Computed values

formula, space group, case, method, lattice constant a [Å], lattice constant c [Å], density [g/cm³], mean distance to the nearest neighbour [Å], shortest distance from Pd to its first shell of neighbours [Å], longest distance from Pd to its first shell of neighbours [Å]
ordered Pd₄Ga₃Sn₀.₅Ge₀.₅, "R3, rhombohedral", ε_biax = +0.5% in the (0001) plane, r²SCAN, 7.047, 17.21, 9.834, 2.567, 2.545, 3.144